Calculated properties

[r2SCAN on r2SCAN+rVV10 geometries] clean m-HfO2(-111), surface O atom (bonded to N of the adsorbate; 2.2 Å above the adsorbate-free surface's top heavy atom) beside reacted NF3 (split into NO (with O from the slab, with no bond to the surface) and 3 × F (on Hf)), coverage 0.76 per nm² (remark: other products may be lower; less sure, as electrons probably drifted into a level that the hole pulls down): Bader charge of O with the core hole (hole charge included) = -0.41 e
[r2SCAN on r2SCAN+rVV10 geometries] TMS-functionalized α-cristobalite SiO2(101) with 2.4 O-TMS and 2.4 OH per nm², surface O atom (bonded to H and Si, and to In of the adsorbate; 3.4 Å below the adsorbate-free surface's top heavy atom) beside intact adsorbed InMe3, coverage 0.61 per nm² (remark: one of several forms of this termination): ground-state Bader charge of O = -1.48 e, Bader charge of O with the core hole (hole charge included) = -1.02 e
[r2SCAN on r2SCAN+rVV10 geometries] bare α-Al2O3(0001), O atom (bonded to C and Si, and to Al of the surface) of intact adsorbed Si(OEt)4, coverage 0.73 per nm²: ground-state Bader charge of O = -1.43 e, Bader charge of O with the core hole (hole charge included) = -0.83 e, Bader electrons gained by the adsorbate upon core-hole creation (overestimates the charge transfer) = 0.11
[r2SCAN on r2SCAN+rVV10 geometries] amorphous InGaZnO4 bearing 6.9 OH groups per square nanometer, surface O atom (bonded to H and Ga, and to Hf of the adsorbate; 0.7 Å below the adsorbate-free surface's top heavy atom) beside intact adsorbed HfCp(NMe2)3, coverage 0.86 per nm² (remark: one small patch, and a learned potential made the glass; the surface is metastable, as it has a lower form): ground-state Bader charge of O = -1.32 e, Bader charge of O with the core hole (hole charge included) = -0.82 e